First-principles data

r2SCAN predicts that Cs₂Ca₂PAs (P4mm, tetragonal) has a lattice constant a of 5.132 Å, a lattice constant c of 8.201 Å, a density of 3.474 g/cm³, a mean distance to the nearest neighbour of 3.185 Å and a mean distance from P to its 4 nearest neighbours of 2.907 Å.

r2SCAN gives InGa2AlP4 (P-42m) a lowest optical phonon at the zone centre (negative if imaginary) of 86.42 cm⁻¹.

rVV10 gives barium bismuth sulfide (BaBi₂S₄) (R-3m, rhombohedral) an elastic constant C13 of 26.86 GPa, an elastic constant C33 of 47.66 GPa, an elastic constant C44 of 24.78 GPa and a Poisson's ratio (Hill average) of 0.271.

WC predicts that WTiRuNi intermetallic (Pmmm, orthorhombic) has a density of states within about 0.2 eV of the Fermi level of 0.935 states/eV per atom and a mean Fermi velocity of 4.139 10⁵ m/s.

evGW0@r2SCAN gives KBiSSe (R3m, rhombohedral) a calculated band gap of 2.2 eV.

r2SCAN predicts that Si₄C₃Ge (I-42m, tetragonal) has a volume of 13 Å³ per atom.

r2SCAN predicts that tungsten titanium ruthenium carbide (WTiRu₂C₄) (Pmm2, orthorhombic) has a formation energy of 0.0 eV per atom.

vdW-DF3-opt2 gives In₂Al₂SbAs₃ (P-4m2, tetragonal) (ε_[001] = +0.75%, uniaxial) (remark: doubtful: the gap is so narrow that the bands may be crossed or inverted) a calculated smallest direct gap of 0.076 eV.